* Cl substituting for W at the coincidence interface of tetragonal WSi2(110) with Ta-terminated WC-type TaN(0001), most stable site, one solute atom per 0.71 nm², matched at 4:9 surface cells, rotated by 0.2°, TaN strained by 3.1% and 2.3%: r2SCAN meta-GGA (remark: an idealized interface, with no sites tried inside the TaN) smallest Cl-Si spacing around the Cl solute 2.39 Å, smallest Cl-Ta spacing around the Cl solute 2.43 Å, smallest Cl-W spacing around the Cl solute 3.21 Å, Bader charge of the Cl solute -0.90 e, Hirshfeld magnetic moment of the Cl solute 0.00 μB, V_Voronoi of the Cl solute 15.8 Å3